Calculated properties

O vacancy with added H near the amorphous HfO$_{2}$/amorphous In$_{2}$O$_{3}$ interface, 0.0 Å from interface 1 on the amorphous HfO$_{2}$ side
functional: HISS
remark: one site in one model; shallow levels aren't counted; the passivant doesn't stay bonded at the defect; includes a wider rearrangement of the stack; its depth differs with its charge
stable charge across the gap of amorphous In2O3: 3 e